Simulation summary

According to DFT (PBEsol), HfZr2SiO8 [P-42m] (on the lattice of HfZr2TiO8) has a static dielectric constant ε0 of 21.4.